First-principles data

* zinc-blende gallium(III) arsenide, O_As–H_i center, net charge +1, electron spin 1/2, roughly Cs local symmetry: HSE06 hybrid DFT (remark: this charge is never the stable one) net spin on all the As atoms 0.25 electrons, net spin on all the Ga atoms 0.46 electrons, net spin on all the H atoms 0.23 electrons, net spin on all the O atoms 0.06 electrons
* hexagonal gallium(III) nitride, As_N–Fe_Ga center, +1 charge state, spin-2, near-C_3v symmetry: PBEsol on HSE06 geometries (remark: may be spin-contaminated) net spin on all the As atoms -0.05 electrons, net spin on all the Fe atoms 3.13 electrons, net spin on all the Ga atoms 0.18 electrons, net spin on all the N atoms 0.74 electrons